Computed values

SevenNet-0 (machine-learned potential) run on CsSbF4 [#5] finished: formation energy = -2.55 eV/atom
rSCAN run on Hf2TaRu [P4/mmm] finished: formation energy = -0.37 eV/atom